Simulation summary

Compound & Space group & System & Functional & Remark & Result \\
\hline
CaPt2GeSi & P4/nmm, no. 129 & - & PBEsol & - & density of states within about 0.2 eV of the Fermi level 0.453 states/eV per atom \\
Pb5Bi2OSe & P4/mmm & - & r2SCAN & - & density of states within about 0.2 eV of the Fermi level 0.189 states/eV per atom; shear modulus (Hill average) 19.77 GPa; Young's modulus (Hill average) 52.45 GPa; elastic constant C11 86.40 GPa; elastic constant C12 30.51 GPa; elastic constant C13 29.99 GPa \\
ScIn4 & P2_1/m, no. 11 & in the YIn4 lattice & HSEsol & - & density of states within about 0.2 eV of the Fermi level 0.423 states/eV per atom \\
In3P2Sb & I4/mmm, no. 139 & at p = 3 GPa & LDA & - & density of states within about 0.2 eV of the Fermi level 0.507 states/eV per atom \\
Hf2NbSe3Te3 & P3m1, no. 156 & biaxial ε∥ = -2%, (0001) plane & LAK & - & density of states within about 0.2 eV of the Fermi level 0.404 states/eV per atom \\
Sr4In3Al & Pmm2, no. 25 & applied [100]–[001] shear of +3.6% & PBEsol & - & density of states within about 0.2 eV of the Fermi level 0.558 states/eV per atom; energy relative to the unstrained cell 1.446 meV/atom; shear stress 0.366 GPa \\
Ir2Ni2GeSi & P4mm, no. 99 & - & r2SCAN-L & - & density of states within about 0.2 eV of the Fermi level 0.899 states/eV per atom \\
Cr5Ga2C3 & R-3m, no. 166 & at p = 4 GPa & r2SCAN & - & density of states within about 0.2 eV of the Fermi level 0.909 states/eV per atom \\
LaCoAs2 & P4/nmm, no. 129 & - & WC & - & density of states within about 0.2 eV of the Fermi level 0.591 states/eV per atom; spin polarisation near the Fermi level 26.65 %; largest spin moment on one atom 0.318 μB \\
CaMg2AgSi & I4mm & on the lattice of BaMg2AgSi & optPBE-vdW & - & density of states within about 0.2 eV of the Fermi level 0.441 states/eV per atom \\
CaCoFeGe2 & I-4m2, no. 119 & in the CaIrFeGe2 lattice & r2SCAN & - & density of states within about 0.2 eV of the Fermi level 0.563 states/eV per atom; spin polarisation near the Fermi level -13.05 %; largest spin moment on one atom 2.789 μB \\
TaMoNiAl & F-43m, no. 216 & +1.5% [001] uniaxial strain, lateral dimensions fixed & TPSS & - & density of states within about 0.2 eV of the Fermi level 0.479 states/eV per atom; mean Fermi velocity 2.203 10⁵ m/s; energy relative to the unstrained cell 2.705 meV/atom; uniaxial stress, positive in tension 4.145 GPa \\
Ta2CoCu & I4/mmm, no. 139 & - & r2SCAN+rVV10 & - & density of states within about 0.2 eV of the Fermi level 0.807 states/eV per atom \\
AgSbTe2 (silver antimony ditelluride) & Amm2, no. 38 & - & HSE12 & - & density of states within about 0.2 eV of the Fermi level 0.240 states/eV per atom; mean Fermi velocity 7.507 10⁵ m/s \\
Ti4InN2S & P-6m2, no. 187 & biaxial ε∥ = -2.4%, (11-20) plane & WC & - & density of states within about 0.2 eV of the Fermi level 0.510 states/eV per atom \\
PdNiIn2Bi & P3m1 & +2.25% biaxial strain in the (10-10) plane & HSE06 & - & density of states within about 0.2 eV of the Fermi level 0.354 states/eV per atom \\
Zr3PbC & Cmcm, no. 63 & - & r2SCAN & - & density of states within about 0.2 eV of the Fermi level 0.459 states/eV per atom \\
PtFe4Ni3 & C2, no. 5 & [100] axis strained uniaxially by +3% & r2SCAN & - & density of states within about 0.2 eV of the Fermi level 0.763 states/eV per atom; spin polarisation near the Fermi level -65.81 %; largest spin moment on one atom 3.011 μB \\
AuVTe2 & R-3m, no. 166 & at p = 15 GPa & LDA & - & density of states within about 0.2 eV of the Fermi level 0.424 states/eV per atom \\
Hf4ZrN4 & I4/m, no. 87 & -1.5% biaxial strain in (001), no Poisson relaxation & r2SCAN+SOC & doubtful: the average over energy may be far from the value at the Fermi level itself, and can even change the other way & density of states within about 0.2 eV of the Fermi level 0.425 states/eV per atom \\
SnZn4O5 & Immm, no. 71 & - & PBEsol & - & density of states within about 0.2 eV of the Fermi level 0.064 states/eV per atom \\
TaRh & Pm-3m, no. 221 & - & WC & - & density of states within about 0.2 eV of the Fermi level 1.419 states/eV per atom; mean Fermi velocity 4.354 10⁵ m/s \\
MoCuCo & P2_1/m, no. 11 & in the MoIrCo lattice & HSEsol & - & density of states within about 0.2 eV of the Fermi level 0.338 states/eV per atom \\
Ti8Ir & I4/mmm, no. 139 & at p = 12 GPa & r2SCAN & - & density of states within about 0.2 eV of the Fermi level 1.530 states/eV per atom \\